compound; method; remark; result
ZrRu(100)/tungsten trioxide (001) junction; r²SCAN+rVV10; this method failed a lab check: work of separation; W_sep 2.99 J/m^2
Pm-3m TmMg(100) on Pm-3m BaMoO3(100); r²SCAN+rVV10; -; "W_sep 3.37 J/m^2; minimum distance across the interface d_min 2.18 Å; contact potential difference (CPD) -0.114 eV"
lead sesquioxide (10-1)/lanthanum disilicate (001) junction; r²SCAN+rVV10; -; "W_sep 1.33 J/m^2; minimum distance across the interface d_min 2.33 Å; interface dipole (ID) 0.342 eV"
Pm-3m BaZrO3(100) on Fm-3m AgBr(100); r²SCAN+rVV10; -; "W_sep 0.927 J/m^2; minimum distance across the interface d_min 2.83 Å; interface dipole (ID) -1.44 eV"
Sr3P4(010)/tin dioxide (101) junction; r²SCAN+rVV10; -; "W_sep 1.33 J/m^2; minimum distance across the interface d_min 2.36 Å; interface dipole (ID) -1.96 eV"
vanadium(110) on zinc aluminate (001); r²SCAN+rVV10; this method failed a lab check: a work of adhesion's change between two substrates; "W_sep 1.72 J/m^2; W_ad (capped at 2γ_metal) 1.72 J/m^2; contact angle θ 114 deg"
Fm-3m SrS(100) on Fm-3m Na2Se(111); r²SCAN+rVV10; -; "W_sep 0.485 J/m^2; minimum distance across the interface d_min 2.72 Å; interface dipole (ID) 0.326 eV"
Al3Sc(111) on TaC(001) (rock salt structure); r²SCAN+rVV10; -; "W_sep 1.92 J/m^2; W_ad (capped at 2γ_metal) 1.92 J/m^2; contact angle θ 73.7 deg; vertical distance across the interface 2.31 Å"
cubic cadmium sulfide (110)/Cu2SiS3(010) junction; r²SCAN+rVV10; -; "W_sep 0.494 J/m^2; minimum distance across the interface d_min 2.22 Å; interface dipole (ID) -0.481 eV"
Ca3Ti2O7(110)/zinc oxide (10-10) junction, fit 2; r²SCAN+rVV10; -; "W_sep 1.30 J/m^2; minimum distance across the interface d_min 1.98 Å; interface dipole (ID) -0.970 eV"
lead telluride (110)/silicon(100) junction, fit 4; r²SCAN+rVV10; -; "W_sep 1.15 J/m^2; minimum distance across the interface d_min 2.56 Å; interface dipole (ID) -0.791 eV"
P-6m2 InSe(0001) on C2/c SrAl4O7(100); r²SCAN+rVV10; -; "W_sep 0.298 J/m^2; minimum distance across the interface d_min 2.93 Å; interface dipole (ID) 0.231 eV"